| Formula | Space group | System | Method | Remark | Result |
|---|---|---|---|---|---|
| monoclinic FeIn$_{31}$Sn$_{16}$Se$_{16}$ | P2 | - | r2SCAN+rVV10 | - | formation energy -0.3 eV/atom |
| tetragonal Mn$_3$Al$_4$ | I4/mmm | - | revTPSS | the magnetic order is undecided | net magnetic moment 0.1 μB/atom |
| Ca6Si2O | P21/c | interstitial Na | the study of a defect (r2SCAN, against HSE06's band edges) | - | defect's formation energy in mid-gap, under the growth that favours it 2.39 eV; interstitial's formation energy in mid-gap, from its element 2.39 eV |
| rhombohedral Hf$_3$N(11$\bar{2}$3) surface | R$\bar{3}$c | - | r2SCAN | on (11−23) | barrier to splitting gaseous H2O in r2SCAN 0.00 eV |
| orthorhombic HfTi$_3$N$_2$(010) surface | Amm2 | - | the study of adsorption in HSE06+D4 (starting from r2SCAN's structures) | - | adsorption energy of OH by HSE06+D4 -3.02 eV; adsorption energy of Cl by HSE06+D4 -3.53 eV; adsorption energy of Cl less that of OH by HSE06+D4 -0.52 eV |
| tetragonal PdAu$_3$(112) surface | I4/mmm | - | r2SCAN | - | work function 5.2 eV |
| tetragonal InPaO$_4$ | I4$_1$/amd | - | r2SCAN | - | volume 12 Å³/atom |
| tetragonal SrCrHO$_2$(112) surface | P4/mmm | - | the study of adsorption in HSE06 (starting from r2SCAN's structures) | - | adsorption energy of CO by HSE06 0.05 eV |